{"compound": "ordered Ge0.1Si0.9", "space_group": "Cm", "method": "DFT-PBE", "computed direct gap E_g,dir [eV]": 0.917}
{"compound": "WSe2", "space_group": "R3m", "system": "same cell size and shape as WS2", "method": "rev-vdW-DF2", "average nearest-neighbour interatomic distance [Å]": 2.510, "Se-site bond length averaged over the 3 nearest neighbours [Å]": 2.511}
{"compound": "NaYPd10", "space_group": "P6/mmm", "system": "+0.8% [0001] uniaxial strain", "method": "DFT-PBEsol", "density of electronic states g(E) within roughly 0.4 eV on either side of the Fermi level [states/eV per atom]": 0.826, "E_strain [meV/atom]": 0.700, "longitudinal stress in uniaxial tension (+) or compression (−) [GPa]": 1.630}
{"compound": "GdRu4Sn6", "space_group": "I-42m", "method": "PBE+U", "V/N [Å^3/atom]": 22}
{"compound": "hcp Ru", "method": "DFT-PBE", "density of electronic states g(E) within roughly 0.2 eV on either side of the Fermi level [states/eV per atom]": 0.781, "Fermi velocity averaged over the Fermi surface [10⁵ m/s]": 6.697}
{"compound": "Fe4CoNi", "space_group": "Pm", "method": "PET-OMat-S (machine-learned potential)", "V/N [Å^3/atom]": 11}
{"compound": "HgAl2Te4", "space_group": "I-4", "system": "under an applied pressure of 2 GPa", "method": "DFT-HSE06", "computed band gap [eV]": 1.8}
{"compound": "HfGeSi2O8", "space_group": "P2221", "method": "DFT-r2SCAN", "electron effective mass m* [m₀]": 0.46}